Calculated properties

crystal	symmetry	system	theory	result
Cs2InBr5	P4/mmm	-	HSE06	lattice constant a 7.871 Å; lattice constant c 5.528 Å; density 3.783 g/cm³; mean distance to the nearest neighbour 2.982 Å; mean distance from Cs to its 10 nearest neighbours 3.927 Å
KAs2	C2/m	(110) surface, 13.7 Å film	r²SCAN	surface energy 0.47 J/m²
ScCu2Al	Fm-3m	-	GGA-PBEsol	volume 14.4 Å³ per atom
BaSr2AlO4F	I4/mcm	point defect Y_{Sr}, 1 in 8	mBJ	net spin moment of the cell 1 μB; largest spin moment on one atom 0.652 μB